Calculated properties

crystal; symmetry; system; method; distance from Ga to As (the 4 nearest As) [Å]; stretching force constant between Ga and As (the 4 nearest As) [eV/Å²]
cubic BAs; F-43m; Ga on B's site, neutral; r2SCAN; 2.30; 11.7